Simulation summary

We ran PBEsol on r2SCAN+rVV10 geometries on perovskite SrHfO₃ with 2 Gd substituting for Sr and 1 Sr vacancy per 8 formula units (lowest-energy configuration found, zero stress, space group Pm, pseudocubic axes with a ≤ b ≤ c) (remark: not checked against measurements) and found that its average Born effective charge of Sr along the a axis is 2.45 e, its average Sr Born charge Z* parallel to b is 2.48 e, its mean Born effective charge Z*cc of Sr is 2.56 e, its average Born effective charge of Gd along the a axis is 3.96 e, its average Gd Born charge Z* parallel to b is 3.62 e and its mean Born effective charge Z*cc of Gd is 3.73 e.
We ran ωB97M-V//ωB97X-D3(BJ) on TiBr₄ + GeH₂ → Ti(GeH₂Br)Br₃ (insertion, gas phase) and found that its Eckart κ(T) for the highest transition state at T = 100 °C is 1, its Eckart κ(T) for the highest transition state at T = 200 °C is 1, its Eckart κ(T) for the highest transition state at T = 300 °C is 1 and its Eckart κ(T) for the highest transition state at T = 400 °C is 1.
We ran dielectric-dependent range-separated hybrid r2SCAN on S adatom on a freestanding InSe monolayer (remark: the defect holds the carrier little better than the perfect sheet does; the same atoms are lower as another defect; a charge is only barely stable; such values missed their lab check) and found that its transition level ε(+/0) measured from the VBM is 0.30 eV, its transition level ε(+/0) measured down from the CBM is 2.88 eV and its (+1/0) transition level referenced to vacuum is -6.65 eV.
We ran r²SCAN on a single F atom inserted into amorphous Ta₅₀N₃₂O₁₈ (in one cell, at the highest saddle of the easiest endless path, with nearby atoms O 2.14, Ta 2.20, O 2.33, O 2.34, Ta 2.35, Ta 2.41 Å away, without zero-point energy) (remark: not checked against measurements; a cell of the glass isn't fully settled; the settled glass's own saddles weren't calculated, which makes the barrier unsure; for H in metallic glasses such barriers are mostly above the measured ones; a learned potential made the glass) and found that its per-atom permeation barrier relative to gaseous F₂ is -0.74 eV.